DFT results

Formula	Space group	System	Method	Remark	Result
Mg3 Rh4 Ti1 (11-20)	R-3m, #166	thickness t = 6.5 Å	HSE06 hybrid DFT	-	WF 4.3 eV
Hf3 S4 Te2	C2/m, #12	-	r²SCAN+SOC	doubtful: it includes the strain energy of another functional's geometry	formation energy from the elements -1.5 eV atom⁻¹
CsPb2F5	I4/mmm	-	r²SCAN+rVV10	-	hole conductivity effective mass (directional harmonic mean) 0.913 m_0
Pt3 S4 Se4 Sn1	Cm, #8	sheet, 2 monolayers	r²SCAN+D3(BJ)	doubtful	E_vac − E_CBM 5.0 eV
TiHfCN	P4/mmm	-	PET-OMAD-S (machine-learned potential)	-	cell volume per atom 11 Å^3/atom
Br2 Ca2 F1 H1	P-4m2, #115	-	optB88-vdW	-	K_0 30 GPa
α-Cu3V2O8	P-1	Ag substituting for Cu (5-fold site), 1 in 6	r²SCAN+rVV10	doubtful: the run may have ended in a false, metastable or unconverged electronic or spin state	net spin magnetization integrated over the cell 6 Bohr magnetons; highest spin moment of any atom 0.692 Bohr magnetons
YPd6Zn5	-	(010) film, about 12 Å thick ({110} on the underlying tetragonal axes), with Ni for the outermost Pd	r2SCAN meta-GGA	-	DOS within ~0.2 eV of E_F 0.455 states/eV per atom
KZrF5	Immm	(001) surface, 9.1 Å film	HSE06 hybrid DFT	-	specific surface energy 0.2 J m⁻²
Ir2 La2 Pt4 Zn1	C2/m, #12	-	vdW-DF-cx	-	DOS within ~0.4 eV of E_F 0.792 states/eV per atom
Al6 Ni1 Ta1	C2, #5	-	r²SCAN+rVV10	doubtful: it includes the strain energy of another functional's geometry	formation energy from the elements -0.3 eV atom⁻¹
Br1 Rh1 Te1	P2_1/m, #11	sheet, 2 monolayers	DFT-LDA	-	ionization potential (IP) 5.9 eV
Pt1 S3 Te1 Zr1	P3m1, #156	vanadium-on-Pt substitution, on 1 of 4 sublattice sites	r²SCAN+rVV10	-	unit cell dimension a 3.682 Å; c 11.73 Å; average of the 6 shortest interatomic distances from the doping site 2.566 Å; ΔV_atom/V_atom -0.096 %
Bi2 S2 Se1 (010)	Immm, #71	thickness t = 13.8 Å	revTPSS	-	ionization potential (IP) 5.3 eV
Pb3 S1 Se1 Te1	P2_1/m, #11	-	r2SCAN meta-GGA	-	hole conductivity effective mass (directional harmonic mean) 0.465 m_0
La2IrSn8	Cmmm	-	GGA-PBEsol	-	DOS within ~0.4 eV of E_F 0.436 states/eV per atom
Ca3 In2 Mg2 (001)	Immm, #71	thickness t = 10.5 Å	r2SCAN meta-GGA	-	WF 2.5 eV
Ba1 C1 F1	C2/m, #12	point defect B_C, on 1 of 8 sublattice sites	GGA-PBEsol	doubtful: the cell isn't fully relaxed	substitution energy 2.3 eV
Cu3 Hf1	Pmmn, #59	-	r2SCAN meta-GGA	-	DOS within ~0.4 eV of E_F 0.435 states/eV per atom
As2 O6 Ra1 (10-11)	P-31m, #162	thickness t = 7.0 Å	HSE06 hybrid DFT	-	ionization potential (IP) 7.0 eV
Sc2MnNiO6	P21/c	(010) surface, 5.3 Å film	r²SCAN+rVV10	not the ground state	magnetic moment 0.5 μB/atom
ordered In0.25Al0.25Ga0.5P0.75Sb0.25	Pm, #6	-	HSE06 hybrid DFT	-	calculated band gap 1.0 eV
Al1 As5 B2 Ga2	R3m, #160	point defect Ge_Ga (site 2 of 2), on 1 of 6 sublattice sites	GGA-PBEsol	-	calculated energy of the lowest unoccupied state relative to the highest occupied state 0.000 eV; calculated largest spacing between adjacent energy levels near the Fermi level 0.265 eV
chalcopyrite CuGaS2	I-42d	Pt substituting for Ga, 1 in 8	r²SCAN+rVV10	doubtful: it includes the strain energy of another functional's geometry	substitution energy 2.7 eV